Simulation summary

Al2MgSe4 (P-42m) / r²SCAN+rVV10 / pressure coefficient of the band gap dE_g/dP 97.2 meV/GPa / calculated band gap volume deformation potential -4.38 eV / calculated logarithmic volume derivative of the minimum direct bandgap -4.26 eV / inverse volume compressibility 45.0 GPa
AgBa4F10 (R-3m) / DFT (r2SCAN) / pressure coefficient of the band gap dE_g/dP -23.2 meV/GPa / calculated band gap volume deformation potential 1.41 eV / calculated logarithmic volume derivative of the minimum direct bandgap 1.13 eV / log-log slope of magnetic moment versus volume 0.02 / inverse volume compressibility 61.1 GPa
C14H18N4O12Zn (P-1) / r²SCAN+rVV10 / pressure coefficient of the band gap dE_g/dP -60.9 meV/GPa / calculated band gap volume deformation potential 1.06 eV / calculated logarithmic volume derivative of the minimum direct bandgap 0.81 eV / inverse volume compressibility 17.5 GPa
BeF2 (beryllium fluoride) (P6222) / DFT (r2SCAN) / pressure coefficient of the band gap dE_g/dP 37.6 meV/GPa / calculated band gap volume deformation potential -2.66 eV / calculated logarithmic volume derivative of the minimum direct bandgap -2.28 eV / inverse volume compressibility 70.7 GPa [lab value: BeF2 (amorphous): bulk modulus = 19 GPa (adiabatic)]
antifluorite lithium selenide / DFT (r2SCAN) / pressure coefficient of the band gap dE_g/dP -20.6 meV/GPa / calculated band gap volume deformation potential 0.73 eV / calculated logarithmic volume derivative of the minimum direct bandgap -4.60 eV / inverse volume compressibility 35.3 GPa
CoZnBi2O6 (R3) / r²SCAN+U / pressure coefficient of the band gap dE_g/dP -21.3 meV/GPa / calculated band gap volume deformation potential 2.47 eV / calculated logarithmic volume derivative of the minimum direct bandgap 0.83 eV / log-log slope of magnetic moment versus volume 3.92 / inverse volume compressibility 116 GPa
ScLaS3 (Pnma) / DFT (r2SCAN) / pressure coefficient of the band gap dE_g/dP -9.4 meV/GPa / calculated band gap volume deformation potential 0.74 eV / calculated logarithmic volume derivative of the minimum direct bandgap 0.74 eV / inverse volume compressibility 78.1 GPa
Cu3NaTe2 (R-3m) / DFT (r2SCAN) / pressure coefficient of the band gap dE_g/dP 65.6 meV/GPa / calculated band gap volume deformation potential -2.93 eV / calculated logarithmic volume derivative of the minimum direct bandgap -2.93 eV / inverse volume compressibility 44.6 GPa